First-principles data

4H-SiC (space group P63mc), P on C's site next to interstitial H, on the hexagonal site of C, net spin 0 μB at charge +2 and 1 μB at charge +1, in a metastable form at charge +2
functional: r2SCAN meta-GGA
remark: one charge is never the lowest (negative U); the pair isn't bound at some charges
generalized coordinate change ΔQ, charge states +2/+1: 2.11 amu^½ Å
largest atom displacement on changing charge state, +2/+1: 1.34 Å

ZrSiO4 (space group I41/amd), F on O's site, net spin 1 μB at charge 0 and 0 μB at charge -1, in a metastable form at charge 0
functional: HISS
remark: one charge is never the lowest (negative U)
generalized coordinate change ΔQ, charge states 0/-1: 2.27 amu^½ Å
largest atom displacement on changing charge state, 0/-1: 0.19 Å

wurtzite GaN, P–vacancy complex (P_N–V_N), net spin moment: 1 μB for charge +2, 0 μB for charge +1
functional: HSE06 hybrid DFT
remark: one charge is never the lowest (negative U)
generalized coordinate change ΔQ, charge states +2/+1: 3.30 amu^½ Å
largest atom displacement on changing charge state, +2/+1: 0.23 Å

wurtzite AlN (space group No. 186), Os-on-Al substitution (Os_Al), net spin moment: 0 μB for charge +1, 1 μB for charge 0
functional: HSE06 hybrid DFT
generalized coordinate change ΔQ, charge states +1/0: 1.53 amu^½ Å
largest atom displacement on changing charge state, +1/0: 0.14 Å

diamond cubic Si, Al–Pt complex (Al_Si–Pt_Si), net spin moment: 0 μB for charge +1, 1 μB for charge 0
functional: HSE06 hybrid DFT
generalized coordinate change ΔQ, charge states +1/0: 2.71 amu^½ Å
largest atom displacement on changing charge state, +1/0: 0.15 Å

interstitial O near the Si(001)/HfO2 interface, 6.5 Å into the amorphous HfO2 from interface 1, the upper (001) face of Si against HfO2, bonded to 3 Hf + 1 O at charge 0, bonded to 3 Hf at charge -2
functional: HSE06 hybrid DFT
remark: one site in one model; one charge is only metastable; includes a wider rearrangement of the stack; its depth differs with its charge; this method missed its lab check; includes rebonding
offset ΔQ of the potential energy minima in the configuration coordinate diagram, 0/-2: 35.2 amu^½ Å

rhombohedral LaAlO3 (space group No. 167), Sb-on-Al substitution (Sb_Al), net spin moment: 1 μB for charge +1, 0 μB for charge 0
functional: HSE06 hybrid DFT
remark: one charge is never the lowest (negative U)
generalized coordinate change ΔQ, charge states +1/0: 4.74 amu^½ Å
largest atom displacement on changing charge state, +1/0: 0.46 Å

beta-Ga2O3 (space group C2/m), Ti on Ga's site next to a vacancy of O, on the Ga site with 6 O neighbours at a mean 2.00 Å and the O site with 3 Ga neighbours at a mean 1.87 Å, net spin 0 μB at charge +1 and 1 μB at charge 0
functional: DD-r²SCAN
remark: the pair isn't bound at some charges
generalized coordinate change ΔQ, charge states +1/0: 2.11 amu^½ Å
largest atom displacement on changing charge state, +1/0: 0.14 Å